[HSE06] RbAlCrF6 [Imma]: largest magnitude of the magnetisation integrated over one Cr-centred atomic sphere = 3.15 μ_B
[HSE06] Ag₂RhF₆ [P2₁/c]: largest magnitude of the magnetisation integrated over one Rh-centred atomic sphere = 0.57 μ_B
[HSE06] ZnCoMnF₆ [P3̄1c]: largest magnitude of the magnetisation integrated over one Mn-centred atomic sphere = 4.32 μ_B, largest magnitude of the magnetisation integrated over one Co-centred atomic sphere = 2.65 μ_B
[HSE06] SrLa(BO3)2 [C2/c]: largest magnitude of the magnetisation integrated over one O-centred atomic sphere = 0.17 μ_B
[HSE06] NiB2O4 [C2/c]: largest magnitude of the magnetisation integrated over one Ni-centred atomic sphere = 1.73 μ_B
[HSE06] NiHf₂S₄ [C2/m]: largest magnitude of the magnetisation integrated over one Ni-centred atomic sphere = 0.92 μ_B
[HSE06] Tl₃VBr₇ [C2]: largest magnitude of the magnetisation integrated over one V-centred atomic sphere = 1.79 μ_B, largest magnitude of the magnetisation integrated over one Br-centred atomic sphere = 0.23 μ_B, largest magnitude of the magnetisation integrated over one Tl-centred atomic sphere = 0.16 μ_B
[HSE06] Ag₅CuF₆ [P1̄]: largest magnitude of the magnetisation integrated over one Cu-centred atomic sphere = 0.82 μ_B
[HSE06] AlTiW2O8 [P-1]: largest magnitude of the magnetisation integrated over one W-centred atomic sphere = 0.77 μ_B
[HSE06] Na₂CuCoF₆ [P2₁/c]: largest magnitude of the magnetisation integrated over one Co-centred atomic sphere = 2.61 μ_B, largest magnitude of the magnetisation integrated over one Cu-centred atomic sphere = 0.82 μ_B
[HSE06] TlSnVBr₆ [P312]: largest magnitude of the magnetisation integrated over one V-centred atomic sphere = 2.44 μ_B, largest magnitude of the magnetisation integrated over one Sn-centred atomic sphere = 0.18 μ_B
[HSE06] Sr₆Co₄O₁₃ [C2/m]: largest magnitude of the magnetisation integrated over one Co-centred atomic sphere = 2.94 μ_B, largest magnitude of the magnetisation integrated over one O-centred atomic sphere = 0.35 μ_B